TbNi4As2 in P42/mnm by PBE → formation enthalpy -0.63 eV/atom